First-principles data

With DFT-HSE06, we obtain for orthorhombic HfNb2 (Cmcm) a formation energy from the elements of 0.09 eV atom⁻¹.